Computed values

Ge5Si11 [Cm], N on Ge's site, site 2a at 0.53 0 0.61
functional: DD-RSH-CAM
transition level above valence band (+1/0): 0.14 eV
transition level below conduction band (+1/0): 0.84 eV
transition level above valence band (0/-1): 0.71 eV
transition level below conduction band (0/-1): 0.26 eV

BaSr₂ZnO₄ [Cmcm, orthorhombic], (001) surface, terminated by a half layer of BaZnO over O, from the bulk band edges
functional: DFT (r2SCAN)
ionization energy: 4.3 eV